Simulation summary

crystal; space group; case; functional; remark; ω_max(Γ) [cm^-1]
SrCoSn2Ge; I4mm; -; PBEsol; without LO-TO splitting; 285
C4H10N2O4; P2_12_12_1; external pressure of 4 GPa; PET-MAD-S 1.6+D3(BJ) (machine-learned potential); without LO-TO splitting; 3588
Fe6Mn5Ni; Immm; -; PBEsol; "doubtful; without LO-TO splitting"; 271
Si3Ge2Sn; I-4m2; -; SevenNet-0 (machine-learned potential); without LO-TO splitting; 384
BaCu2P2; P4/nmm; -; PET-OMat-S (machine-learned potential); without LO-TO splitting; 269
Pb5SSe4; Immm; -; SevenNet-0 (machine-learned potential); without LO-TO splitting; 175
CsAsCl6; F-43m; -; PET-OMat-S (machine-learned potential); without LO-TO splitting; 311
Hf3ZnO; Cmcm; -; PET-OMat-S (machine-learned potential); without LO-TO splitting; 414
CuPd4Se; C2/m; -; PBEsol; without LO-TO splitting; 213
AuRh7; Fm-3m; -; PET-MAD-S 1.6 (machine-learned potential); without LO-TO splitting; 231
ordered Mg0.5Cd0.5S0.5Se0.25Te0.25; Amm2; -; PET-OMat-S (machine-learned potential); without LO-TO splitting; 330
C8H2F4O4; C2/m; -; rVV10; without LO-TO splitting; 3036